| Compound | Space group | Functional | Calculated Eg (G0W0, no excitonic correction) [eV] |
|---|---|---|---|
| Ba1 Ca2 O9 Si3 | P1̄ | G₀W₀@r2SCAN, before the exciton | 7.83 |
| Cd1 Cl3 K1 | R3̄ | G₀W₀@r2SCAN, before the exciton | 6.65 |